Q: What does r2SCAN give for trigonal FrSm(SeO4)2 (P-3)?
A: The m_e* in the ab plane is 0.57 mₑ and the electron effective mass along [001] is 0.64 mₑ.

Task: estimate the r2SCAN result for monoclinic Li6NBr3 (P2_1/c).
Answer: average Li Bader charge 0.89 e, average N Bader charge -2.48 e and average Br Bader charge -0.95 e

Q: What does r²SCAN+rVV10 give for trigonal RbNaTaBr6 (P-31c)?
A: The EFG tensor eigenvalue V_zz for Br is 20.9 ×10²¹ V/m², the Br quadrupolar asymmetry parameter η_Q is 0.35, the unsigned quadrupole coupling constant (QCC) of Br is 156 MHz and the highest-frequency Br NQR line is 79.8 MHz.

Task: estimate the r2SCAN result for orthorhombic Ca2Mg5Zn4 (Immm).
Answer: EFG tensor eigenvalue V_zz for Ca 0.97 ×10²¹ V/m², Ca quadrupolar asymmetry parameter η_Q 0.94, unsigned quadrupole coupling constant (QCC) of Ca 0.952 MHz, highest-frequency Ca NQR line 0.184 MHz, EFG tensor eigenvalue V_zz for Zn -2.59 ×10²¹ V/m² and Zn quadrupolar asymmetry parameter η_Q 0.82